DFT results

tetragonal Ba2Mg2P4Ti (P42/mcm, No. 132) by r2SCAN+rVV10 → mean atomic volume 25 A^3/atom
rhombohedral InLiS4Sc2 (R-3m, No. 166) by r²SCAN → mean atomic volume 20 A^3/atom
zinc blende AlN by r²SCAN → modulus of rigidity 132 GPa, elastic modulus (E) 328 GPa; vs observed: AlN (P63mc): shear modulus 137 GPa (ceramic, 298 K), Young's modulus 345 GPa (bulk value)
V2Ru4ZnSn (P4/mmm), (201) surface by r²SCAN → work function Φ 4.3 eV
Be2GeSiN4 (Pmc21) by HSE06 → enthalpy of formation -1.0 eV/atom
monoclinic Be3Ru (P21/c, No. 14) by r²SCAN → mean atomic volume 9 A^3/atom
monoclinic As2BiHg2K2Na2SbSr2 (Pm, No. 6) by r²SCAN → mean atomic volume 30 A^3/atom
CdZnGe2As4 (I-4), (211) surface by r2SCAN+rVV10 → specific surface energy 0.8 J/m²
L12 Al3Sc, spin-orbit: if heavy by r²SCAN → phonon-limited resistivity at 300 K along the most conductive direction (r2SCAN, with any spin-orbit correction) 6.24 uOhm cm, maximum-to-minimum directional resistivity ratio from r2SCAN with any spin-orbit coupling correction 1.00, Ziman resistivity ρ_e-ph at T = 77 K (r²SCAN plus SOC correction, if any) 0.45 uOhm cm, r2SCAN phonon-limited temperature coefficient of resistivity α at 300 K with any correction for spin-orbit coupling 0.412 % per K, Drude momentum relaxation time of electrons at 300 K in r2SCAN, with any spin-orbit coupling correction included 22.3 fs, plasma energy ħω_p calculated with r2SCAN, including any SOC shift 5.93 eV
monoclinic C6Cs3K3Pd2Pt (Cm, No. 8) by r²SCAN → modulus of rigidity 14 GPa, elastic modulus (E) 37 GPa
monoclinic BaCo2O4 (P21/m, No. 11), temperature: 300 by Boltzmann equation in PET-MAD, on a structure that the potential relaxed and DFT didn't → directionally averaged lattice contribution to the thermal conductivity at 300 K (MLFF + BTE) 21.89 W m⁻¹ K⁻¹, lattice thermal conductivity along the most conductive direction at 300 K from the Boltzmann transport equation with a machine-learned potential 31.61 W m⁻¹ K⁻¹, lattice thermal conductivity along the least conductive direction at 300 K (BTE, machine-learned potential) 5.52 W m⁻¹ K⁻¹, κ_L anisotropy (max/min) at 300 K from the phonon BTE with an ML potential 5.73, mean phonon thermal conductivity κ_ph at 300 K for isotopically pure material (Boltzmann transport, machine-learned force field) 21.93 W m⁻¹ K⁻¹, mean relative phonon linewidth at 300 K (BTE, machine-learning potential) 0.90 %
Mg3MnO4 (R-3m) by r2SCAN+U → bulk modulus B 164 GPa
MnFeGe2 (P21) by r²SCAN → density ρ 7.81 g/cm^3, energy above the lowest-energy combination of other phases 135 meV/atom, E_coh per atom 3.90 eV/atom, electronic DOS g(E_F) 0.46 per eV per atom
orthorhombic B2Ba2HgO6 (Aea2, No. 41) by r2SCAN0 → calculated bandgap 5.4 eV
LiSi3As3 (C2/m), temperature: 300 by Boltzmann equation in r2SCAN+rVV10 → direction-averaged lattice contribution to the thermal conductivity at 300 K from Boltzmann transport theory at the r2SCAN level 9.14 W m⁻¹ K⁻¹, minimum over directions of the lattice thermal conductivity (LTC) at 300 K using r²SCAN with a dispersion correction 2.09 W m⁻¹ K⁻¹, r2SCAN+rVV10 anisotropy ratio (max/min) of the lattice thermal conductivity at 300 K 9.3, mean relative phonon linewidth at 300 K (dispersion-corrected r2SCAN) 1.6 %, off-diagonal fraction κ_OD/κ_L at 300 K (BTE, r2SCAN) 1.16 %
rhombohedral Lu4O9Sr3 (R32, No. 155) by HSE06 with spin-orbit coupling where it matters, over all directions → CBM effective mass 0.47 m0